compound & space group & case & theory & remark & result \\
\hline
Ta & - & (111) film, about 10 Å thick, with Au for the outermost Ta & GGA-PBE & - & near-Fermi-level density of states (DOS, window half-width ≈ 0.2 eV) 1.173 states/eV per atom \\
InGaBi$_2$ & P$\bar{4}$m2 & - & vdW-DF-cx & doubtful & near-Fermi-level density of states (DOS, window half-width ≈ 0.2 eV) 0.246 states/eV per atom \\
(110) rock-salt tantalum carbide surface & Fm$\bar{3}$m & 14.1-Å-thick slab & GGA-PBEsol & - & near-Fermi-level density of states (DOS, window half-width ≈ 0.2 eV) 0.392 states/eV per atom \\
KTiSe$_2$ & R3m & - & DFT-LDA & - & near-Fermi-level density of states (DOS, window half-width ≈ 0.2 eV) 0.560 states/eV per atom; Fermi-surface average of v$_F$ 2.335 10⁵ m/s; electron spin polarization in an energy window around E$_F$ 29.55 %; largest atomic spin magnetic moment 0.790 μB \\
(010) FeNiSi$_2$ surface & Pmn2$_1$ & 10.6-Å-thick slab & GGA-PBEsol & doubtful & near-Fermi-level density of states (DOS, window half-width ≈ 0.2 eV) 0.828 states/eV per atom \\
CoB & - & (010) film, about 11 Å thick, with C for the outermost B & GGA-PBEsol & - & near-Fermi-level density of states (DOS, window half-width ≈ 0.2 eV) 0.638 states/eV per atom; electron spin polarization in an energy window around E$_F$ -4.01 %; largest atomic spin magnetic moment 0.138 μB \\
(001) NbW$_2$Si$_6$ surface & C2/m & 18.1-Å-thick slab & GGA-PBE & - & near-Fermi-level density of states (DOS, window half-width ≈ 0.2 eV) 0.385 states/eV per atom \\
Ta$_2$AsP & Imm2 & - & GGA-PBEsol & - & near-Fermi-level density of states (DOS, window half-width ≈ 0.2 eV) 0.135 states/eV per atom \\
HfTe$_2$ (hafnium ditelluride) & P$\bar{3}$m1 & - & PBE+D3(BJ) & - & near-Fermi-level density of states (DOS, window half-width ≈ 0.2 eV) 0.297 states/eV per atom; Fermi-surface average of v$_F$ 5.127 10⁵ m/s \\
(100) W$_3$Ge$_2$Si$_4$ surface & C2/m & 17.9-Å-thick slab & r2SCAN+SOC & - & near-Fermi-level density of states (DOS, window half-width ≈ 0.2 eV) 0.243 states/eV per atom \\
Ni3In2Sb2 & C2/m & - & GGA-PBE & - & near-Fermi-level density of states (DOS, window half-width ≈ 0.2 eV) 0.492 states/eV per atom \\
HfMoN2 & P-6m2 & (11-20) surface, 8.9 Å film & DFT-LDA & - & near-Fermi-level density of states (DOS, window half-width ≈ 0.2 eV) 0.450 states/eV per atom \\
Ag & Fm-3m & (001) surface, 16.2 Å film & GGA-PBEsol & - & near-Fermi-level density of states (DOS, window half-width ≈ 0.2 eV) 0.262 states/eV per atom \\
VSnS$_4$ & C2/m & 2D slab, 2-layer slab & r2SCAN+rVV10 & - & near-Fermi-level density of states (DOS, window half-width ≈ 0.2 eV) 0.270 states/eV per atom; electron spin polarization in an energy window around E$_F$ 81.56 %; largest atomic spin magnetic moment 1.143 μB \\
Ni (nickel) & - & slab model of the (0001) surface, ca. 8 Å thick, outermost nickel exchanged for iron & DFT-LDA & - & near-Fermi-level density of states (DOS, window half-width ≈ 0.2 eV) 1.146 states/eV per atom; electron spin polarization in an energy window around E$_F$ -41.68 %; largest atomic spin magnetic moment 2.121 μB \\
CoPd & - & slab model of the (11$\bar{2}$0) surface, ~8 Å thick & GGA-PBE & - & near-Fermi-level density of states (DOS, window half-width ≈ 0.2 eV) 1.137 states/eV per atom; electron spin polarization in an energy window around E$_F$ -83.93 %; largest atomic spin magnetic moment 2.005 μB \\